Simulation summary

According to HSE06 hybrid DFT, the neutral Oᵢ defect in La₂CuSi [R3m, No. 160] (calculated in a cell of 32 atoms) has a density of states within about 0.4 eV of the Fermi level of 0.540 states/eV per atom.
At the DFT-LDA level, Y₅Te (110) [P4/mmm, No. 123] (8.0-Å-thick slab) (remark: doubtful: it includes the strain energy of another functional's geometry) shows a surface energy of 1.01 J/m2.
According to r2SCAN meta-GGA, ordered Cd₀.₅Zn₀.₅O (010) [Pna2₁, No. 33] (13.7-Å-thick slab) has an electron affinity of 5.08 eV.
At the vdW-DF-C09 level, a neutral Sc-on-Mg antisite in MgScNb2N4 [P2/m] (32-atom cell) shows a density of states within about 0.4 eV of the Fermi level of 0.320 states/eV per atom.